At the HSE06 level, Au_Si–H_i in Si (charge 0, spin 1, about Cs symmetry, nucleus: Si with 4 Si at 2.36 Å, 5.97 Å from the atom with the most spin, mean of 2 alike) (remark: the ground state is unsure; the isotropic part lacks core polarization) shows a smallest-magnitude principal value of the ²⁹Si hyperfine tensor of -8.50 MHz, a middle principal silicon-29 HFC value by magnitude of -8.74 MHz and a silicon-29 hyperfine interaction along the principal axis of strongest coupling of -15.7 MHz.